Computed values

With DFT-HSE06, we obtain for La6IrNi in P-1 a calculated E_g of 0.0 eV. Calculations on a (001) slab of Sc-Pd-Au compound ScPd4Au5 in P-1, No. 2 (18.2 Å thick film) with DFT-r2SCAN yield a calculated E_g of 0.0 eV. Calculations on a (100) slab of barium rhodium boride (BaRhB) in P4/nmm, No. 129 (9.7 Å thick film) with DFT-HSE06 yield a calculated E_g of 0.0 eV. Calculations on the Zr-Nb-Sn compound ZrNbSn in I4/mmm, No. 139 with DFT-PBEsol yield a calculated E_g of 0.0 eV. Calculations on barium scandium arsenide (BaSc2As2) in I4/mmm, No. 139 with DFT-PBEsol yield a calculated E_g of 0.0 eV. With DFT-HSE06, we obtain for a (101) slab of strontium titanium oxide (Sr3Ti2O6) in I4/mmm, No. 139 (3.8 Å thick film) a calculated E_g of 0.0 eV. Calculations on a (010) slab of Mn-Fe-Al compound Mn2Fe3Al3 in Immm, No. 71 (5.9 Å thick film) with DFT-r2SCAN yield a calculated E_g of 0.0 eV. Calculations on BaSbSe2F in P2_1/c, No. 14 with r2SCAN+D3(BJ) yield a calculated E_g of 1.4 eV. Calculations on the (100) surface of wurtzite-derived Mg2SbN3 in Cmc21 (15.4 Å film) with HSE12 yield a calculated E_g of 3.1 eV. Calculations on Ge2Sb2S2Te3 in Cm, No. 8 with rev-vdW-DF2 yield a calculated E_g of 0.4 eV. With DFT-HSE06, we obtain for the (010) surface of GeSi3C3Sn in Amm2 (17.2 Å film) a calculated E_g of 0.0 eV. Calculations on the (11-20) surface of MgTi2C in R3m (9.2 Å film) with DFT-HSE06 yield a calculated E_g of 0.0 eV. With HISS, we obtain for the (001) surface of MnSi2 in I4/mmm (3.7 Å film) a calculated E_g of 0.0 eV. Calculations on a (100) slab of silver zinc gallium sulfide (AgZn2GaS4) in I-42m, No. 121 (11.0 Å thick film) with DFT-HSE06 yield a calculated E_g of 2.4 eV. Calculations on a (010) slab of Sr-Ag-Ga compound Sr2Ag2Ga in C2/c, No. 15 (12.1 Å thick film) with DFT-HSE06 yield a calculated E_g of 0.0 eV. With DFT-HSE06, we obtain for Ag3Hg2In3Te2Se6 in P1 a calculated E_g of 0.6 eV.